First-principles data

When a Fe atom (in C4FeO4; bonded to 4 C, and to O of the surface) of the adsorbed product of the step Fe(CO)5 → Fe(CO)4* + CO on hydroxylated (-111) surface of monoclinic HfO2 with 2.3 terminal and 2.3 bridging OH groups per nm² (adsorbate coverage of 0.76 per nm²) is calculated with r²SCAN ΔSCF on r²SCAN+rVV10 geometries (remark: not checked against measurements; the product may have lower forms; less sure, as electrons probably drifted into a level that the hole pulls down; less sure for a transition metal in a compound), the shift in Fe 2p3/2 core ionisation energy relative to iron attached to 5 C in Fe(CO)5 gas is -1.61 eV and the final-state contribution to the Fe 2p3/2 core-level shift relative to Fe bonded to 5 C in gas-phase Fe(CO)5 is -1.10 eV.